rev-vdW-DF2 gives ordered Ag2ZnIn0.5Ga0.5 (space group Cmmm, No. 65) (remark: doubtful: it includes the strain energy of another functional's geometry) a ΔE_mix vs. I4/mmm Ag2ZnIn and I4/mmm Ag2ZnGa of 4.953 meV per atom.